formula & space group & system & theory & remark & result \\
\hline
AlMe2(OiPr) adsorbed on bare GaN(10-10) & - & not dissociated, surface concentration 1.01E14 cm-2 & r2SCAN+rVV10 & at best metastable, as a reacted form is lower in r2SCAN+rVV10 & total Bader charge summed over the adsorbate atoms, net of nuclear charge 0.07 e; vacuum level shift upon adsorption -0.08 eV \\
monoclinic HfO2 & P21/c & Sc on Hf's site next to Ta on Hf's site, in its lowest form at each charge & r2SCAN meta-GGA & not checked against measurements & ε(0/-) − Ev 4.08 eV; pressure coefficient of the (0/-1) transition level relative to the valence band maximum 21 meV/GPa; rate of change with pressure of EC − ET for the (0/-1) level -15 meV/GPa \\
clean TiN(100) surface & - & one impact of a neutral 25 eV Kr atom, along the surface normal, projectile path 1.08 Å from N at the top and 1.12 Å from Ti 0.2 Å down from the top, 0 K slab, depths from the highest atom of the host, negative above it & r2SCAN molecular dynamics & one trajectory, not a mean & distance from the projectile to the nearest atom at 51.3 fs 2.06 Å; distance from the projectile to the nearest atom at 92.9 fs 2.51 Å; distance from the projectile to the nearest atom at 157.5 fs 2.47 Å; distance from the projectile to the nearest atom at 174.3 fs 2.72 Å; distance from the projectile to the nearest atom at 190.5 fs 3.10 Å; distance from the projectile to the nearest atom at 219 fs 4.05 Å \\
amorphous ternary oxide containing indium and zinc in a mole ratio of 5 to 1 & - & O atom (bonded to 3 In and 1 Zn; 2.83 Å from the defect) at an O vacancy holding one H (charge +1; as H on metal; the missing O was bonded to 3 In; nearest metals In at 1.9 Å, In at 2.0 Å, In at 2.1 Å, Zn at 3.5 Å and In at 3.5 Å) & r2SCAN meta-GGA & not checked against measurements; a learned potential made the glass; without the cell's charged background, about 0.2 eV higher per unit of positive charge; with the core hole its sign may differ & ΔEB(O 1s, initial state) with respect to the pristine-film O average 0.52 eV; ΔEB(O 1s, initial state) with respect to the same site in the defect-free cell -0.24 eV \\
reaction Ru(tmm)(CO)3* → Ru(tmm)(CO)2* + CO* on Ru(10-15) precovered with 2.4 tmm per nm² & - & 1.69 nm² cell, tmm: trimethylenemethane & r2SCAN+rVV10//rev-vdW-DF2 & the same calculation in rev-vdW-DF2 missed its lab check on clean surfaces' barriers; the clean surface's value is doubtful & transition-state energy relative to that on the clean surface, both referenced to the gas phase 1.42 eV \\
pristine (0001) facet of β-phase Si3N4 & - & surface N atom (bonded to 2 Si, and to Al of the adsorbate; 0.4 Å below the adsorbate-free surface's top heavy atom; one of 3 alike) beside reacted AlEt3 (split into Al (on N) and 3 × C2H5 (on Si)), at a coverage of 0.67/nm² & PBEsol ΔSCF on r2SCAN+rVV10 geometries & its lab check passed, but had no case like this; the surface is metastable, as it has a lower form; other products may be lower & binding energy Eb of the nitrogen 1s level with respect to the vacuum level of the surface without adsorbates (calibrated to one measured line) 402.60 eV; N 1s chemical shift referenced to the substrate's own N 1s line -0.21 eV \\
the reaction Nb(CH3)3Cl2* → Nb(CH2)(CH3)2Cl2* + H* on Si-terminated NbSi2(10-12) precovered with 13.7 Si per nm² & - & 1.53 nm² cell & harmonic transition-state theory on optB88-vdW//rev-vdW-DF2 & the same calculation in rev-vdW-DF2 missed its lab check on clean surfaces' barriers; an adsorbed state may be short-lived; a ligand has nearly left the adsorbed molecule; the layer has a lower arrangement that the search missed; may be too fast, as any rise to the separated fragments isn't counted & log10(k1/s⁻¹), forward step, T = 200 °C 1.8; log10(k1/s⁻¹), forward step, T = 300 °C 3.7; log10(k1/s⁻¹), forward step, T = 400 °C 5.1 \\
dried amorphous SiO2, with strained, exposed Si and 1.4 free OH per nm² & - & C atom (bonded to 3 H and N; one of 6 alike) of intact adsorbed SiH(NMe2)3, coverage 0.69 per nm² & HSE06 ΔSCF on r2SCAN+rVV10 geometries & its lab check passed, but had no case like this; one small patch, and a learned potential made the glass; the surface is metastable, as it has a lower form; at best metastable, as a reacted form is lower & binding energy Eb of the carbon 1s level with respect to the vacuum level of the surface without adsorbates (calibrated to one measured line) 292.08 eV \\
amorphous ternary oxide containing indium and gallium in a mole ratio of 1 to 5 & - & Ga atom (bonded to 5 O; to 4 O without the defect; 3.28 Å from the defect) at an O vacancy (charge +2; the missing O was bonded to 3 Ga; nearest metals Ga at 1.7 Å, Ga at 2.1 Å, Ga at 2.2 Å, Ga at 2.5 Å and Ga at 3.3 Å) & HSE06 on r2SCAN geometries & such values missed their lab check; a learned potential made the glass & ⁷¹Ga NMR quadrupolar coupling parameter C_Q 14.6 MHz \\
Cl on O's site in a stack of amorphous HfO2 and amorphous SiO2 between TiN(001) electrodes with 1.7 more O per nm² & - & 11.3 Å from the electrode's outer plane at interface 1 (with the amorphous HfO2) and 0.9 Å from the boundary between the oxides, in the amorphous HfO2, at a site bonded to 3 Hf, 8.6×10¹³ per cm² & HSE06 hybrid DFT & one site in one model; includes a wider rearrangement of the stack; a lone defect's would differ; not checked against measurements & E_form (EF = electrode Fermi level, μ referenced to molecular Cl2 and O2) 2.61 eV \\
zinc- and hafnium-codoped wurtzite AlN, with 8.33% and 8.33% of cation sites occupied, respectively & - & (0001) thin film, +3% epitaxial strain, one Al40Zn4Hf4N48 SQS supercell, lowest unconstrained path found for ferroelectric switching of 48 f.u. & HSE06 on r2SCAN+rVV10 geometries & not checked against measurements & ΔEsw (switching barrier) 68.1 meV per formula unit \\
gaseous IrF3(OH) & - & name: trifluoro(hydroxo)iridium & G0W0@ωB97X-D3(BJ)//ωB97X-D3(BJ) & not checked against measurements & electron binding energy of occupied level 25, numbered downward from the highest with degenerate levels taken together 36.3 eV; electron binding energy of occupied level 26, numbered downward from the highest with degenerate levels taken together 37.1 eV \\
beta-Ga2O3 & C2/m & interstitial Ni, charge +2, 2 unpaired electrons, no free-carrier scattering, averaged over directions & r2SCAN + T-matrix and Boltzmann transport & this method missed its lab check on dopants that give free carriers; the defect's scattering is probably a little low; leaves out scattering by the defect's spin or reorientation & kL (300 K, defect conc. 1e17 cm⁻³) 18.7 W/(m K); phononic thermal conductivity at room temperature with 1 × 10¹⁸ defects per cubic centimeter 18.6 W/(m K); κph (T = 300 K, n_def = 1 × 10¹⁹ cm⁻³) 18.0 W/(m K); κph (T = 300 K, N_def = 1 × 10²⁰ cm⁻³) 14.1 W/(m K); phonon thermal conductivity at room temperature and a defect density of 1 × 10²¹ cm⁻³ 7.52 W/(m K) \\
Ir(111) with fcc-site O at one-quarter-monolayer coverage in a (2×2) arrangement & - & band of the bend of CH bonded to two C and Ir (mixed with the C-C stretch of CH bonded to two C and Ir; the 5th highest in wavenumber of 6 such; 4 modes per cell) at the reacting site after the step RuCp2 → Ru(C5H5)* + C5H5*, simulation cell of 1.0 nm² & r2SCAN+rVV10 & not checked against measurements; the product may have lower forms & absolute IR intensity A per cell (E-field perpendicular to the surface) 0.1 km/mol \\
gas-phase oxidative addition Ru(acac)2(CO) + HI → RuH(acac)2I(CO) & - & acac: acetylacetonate & r2SCAN-D4//ωB97X-D3(BJ) & the same calculation in ωB97M-V missed its lab check on activation energies & ΔHTS (298 K, singlet, step 2 of 2, vs. separated reactants) -11.7 kJ/mol \\
hydroxylated monoclinic ZrO2(-111) slab carrying 4.5 bridging OH groups per square nanometer & - & band of the Zr-O stretch of OH bonded to Hf and Zr (one mode per cell) at the reacting site after the step O-HfCl3* + H2O → O-HfCl2(OH)* + HCl (earlier: HfCl4 binds at O-H and loses Cl as HCl), simulation cell of 1.3 nm² & GGA-PBEsol & the product may have lower forms & mean bond distance of the stretching bonds 2.173 Å \\
clean 2×1-reconstructed Si(001) surface & - & band of the bend of SiH bonded to three Si (2 modes per cell) at the reacting site after the step SiH4(g) → SiH3* + H* (at neighbouring atoms of two dimers in one row (bare Si and bare Ge)), simulation cell of 2.4 nm² & GGA-PBEsol & not checked against measurements; the product may have lower forms & absolute IR intensity A per cell (E-field perpendicular to the surface) 0.0 km/mol \\
the transition state of the gas-phase protolysis TiCp(OH)Cl2 + H2O → TiCp(OH)2Cl + HCl & - & singlet path & ωB97X-D3(BJ) & - & length of the developing hydrogen–chlorine bond 1.75 Å; Mayer bond order of the forming H-Cl bond 0.36 \\
zinc-blende GaAs & F-43m & interstitial Ru, net spin 0 μB at charge +2 and 1 μB at charge +1 & HSE06 hybrid DFT & such values missed their lab check & emission FWHM at 0 K for electron capture in charge state +2 0.12 eV \\
InGaZnO4 (indium gallium zinc oxide) & P2/m & Rh_{Ga} center, Ga and Zn ordered in rows, charge 0, spin 1, about Cs symmetry, nucleus: Zn with 4 O at 1.97 to 1.99 Å, 3.36 Å from the atom with the most spin, mean of 2 alike & DD-PBE0 on HSE06 geometries & - & ⁶⁷Zn quadrupolar coupling constant CQ 5.31 MHz; Voronoi spin population of the atom 0.008 electrons \\
H2O* dissociating to OH* + H* on Al/Cu-terminated η2-CuAl(001) (b < c < a) & - & - & rev-vdW-DF2 & - & r(O···H) of the scissile bond in the transition structure 1.32 Å; modulus of the imaginary harmonic frequency of the transition structure on a rigid slab 1325 cm-1; net Bader charge on the adsorbate in the activated complex -0.79 e; ZPE correction to the forward barrier -0.18 eV \\
a-In–Ga–Zn–O with cation ratio In:Ga:Zn = 3:2:1 & - & Zn atom (bonded to 4 O; 2.10 Å from the defect) at an O vacancy (charge +2; the missing O was bonded to 1 In, 1 Ga and 1 Zn; nearest metals Ga at 2.1 Å, Zn at 2.1 Å, In at 2.2 Å, Ga at 3.1 Å and Ga at 3.3 Å) & LAK on r2SCAN geometries & such values missed their lab check; a learned potential made the glass & QCC C_Q for Zn-67 24.2 MHz \\
C & Fd-3m & Lomer edge dislocation with an B interstitial, Burgers vector 1/2⟨110⟩, line along ⟨110⟩, glide plane (001), core structure: 5/7 ring, one defect per 10.1 Å of line & dielectric-dependent r2SCAN hybrid on r2SCAN geometries & the same calculation in r2SCAN missed its lab check in Si; the crystal between the cell's cores is strongly sheared & segregation energy to the dislocation for charge state -1, sign chosen so that positive means attraction 7.81 eV \\
amorphous ternary oxide containing indium and zinc in a mole ratio of 1 to 3 & - & Zn atom (bonded to 4 O at 1.95 to 2.01 Å) (the higher in coupling of 2 such), no defects, quench #5 & r2SCAN with semicore states & such values missed their lab check; a learned potential made the glass & QCC C_Q for Zn-67 17.9 MHz \\
GaF3(01-12) at its fivefold site & - & top Ga atom (originally bonded to 5 F) carrying 3 C2H5 (the surface has 3 F fewer), 2.01 nm² cell & r2SCAN+rVV10 & a state may be metastable & atoms-in-molecules (AIM) Bader charge of Ga 1.41 e; net Bader charge of all ligands -0.93 e; Δz of the Ga atom (positive outward) 3.78 Å; shortest gallium–surface bond length 1.94 Å; number of bonds still linking the Ga atom to the surface 1 \\
amorphous ternary oxide containing indium and zinc in a mole ratio of 2 to 1 & - & O atom (of those within 4 Å) whose 1s level changes most at an O vacancy (charge 0) & r2SCAN with a full core hole & such values missed their lab check; a learned potential made the glass; some sites may ionize in a larger cell; some sites aren't minima in HSE06; some sites include a lasting rearrangement of the glass & O K-edge XAS centroid shift std. dev. (1σ, 23 sites) 0.15 eV; averaged shift in the mean absorption energy of the O K edge relative to the same atom without the defect, 7 sites bonded to 3 In -0.02 eV; average shift in the center of gravity of the O K-edge absorption relative to the same atom without the defect (6 sites with 3 In and 1 Zn nearest neighbors) -0.11 eV; averaged shift in the mean absorption energy of the O K edge relative to the same atom without the defect, 5 sites bonded to 4 In -0.14 eV \\
adsorbate-free Nb(110) surface & - & ordered monolayer of the carboxylic acid C7H6O2 (R-COOH → RCOO* + ½ H2, R = phenyl), surface density 3.72 molecules per nm², 2 in each cell & r2SCAN+rVV10 on rev-vdW-DF2 geometries & not checked against measurements & Φ_bare 4.67 eV \\
*N2O → *N2 + *O on N(CH3)2*-precovered Mo(110), 4.5 N(CH3)2* nm⁻² & - & A = 1.12 nm² & harmonic transition-state theory on RPBE//rev-vdW-DF2 & the barrier may be far too high, as the path may not begin at the reactant's lowest pose; the barrier may be far too high, as the top wasn't joined to the reactant; no saddle, as the path falls straight to the products & log10 of the reverse rate constant in s⁻¹ at 300 °C, per site at unit coverages -19.1 \\
SiH2I2* → SiH2I* + I* on the Si-terminated TaSi2(10-12) surface with 3.9 N(CH3)2/nm² preadsorbed & - & A = 1.53 nm² & optB88-vdW//rev-vdW-DF2 & the same calculation in rev-vdW-DF2 missed its lab check on clean surfaces' barriers; the surface itself rearranges; the layer rearranges into a higher form than its reference, and a lower one may exist; an adsorbed state may be short-lived; only an estimate, as no saddle converged & activation energy of the reverse reaction from the separately adsorbed products 1.45 eV \\
AlSb (aluminum antimonide) & F-43m & shear plane (111), shear direction [11-2], remaining stresses zero & r2SCAN meta-GGA & - & ρv² of the slowest elastic wave under 28% shear strain 4.2 GPa \\
α-Al2O3 & - & (Hf_{Al}–La_{Al}) defect complex, charge +2, spin 1/2, about C1 symmetry, nucleus: O with 4 Al at 1.83 to 1.97 Å, 2.73 Å from the atom with the most spin & HSE06 hybrid DFT & - & spin-up minus spin-down p occupation in the atom's PAW sphere 0.023 electrons \\
single oxygen vacancy near the interface between (100)-oriented orthorhombic HfO2 and the amorphous SiO2 beneath it & - & orthorhombic HfO2, 1.8 Å from interface 1, Hf CN = 3 & HISS & one site in one model; the defect moves or rebonds away from this site; the same calculation in HSE06 missed its lab check & Fermi energy, from the orthorhombic HfO2 VBM, at which charge states +2 and 0 are equally stable 5.72 eV \\